Calculated properties

With DFT (r2SCAN), we obtain for a K interstitial defect in Ruddlesden–Popper Sr<sub>4</sub>Ti<sub>3</sub>O<sub>10</sub> (remark: may include the filling of a band) a binding energy of a single interstitial K atom of -2.90 eV and an insertion voltage V<sub>ins</sub> (one K atom added) of -2.90 V.